1T-CoTe2, 2D form, N = 2 layers / rev-vdW-DF2 / work function: 5.04 eV